DFT results

When a substitutional Na atom (NaC) in cubic diamond (C) (charge 0, spin 3/2, about Td symmetry, nucleus: C with 4 C at 1.52 to 1.55 Å, 2.28 Å from the atom with the most spin, mean of 12 alike) is calculated with r2SCAN on HSE06 geometries (remark: in a test radical the isotropic part was over 25% off the all-electron value), the ¹³C Fermi contact term a is 12.9 MHz and the dipolar part of the ¹³C hyperfine interaction, (A∥ − A_iso)/2 is 1.65 MHz.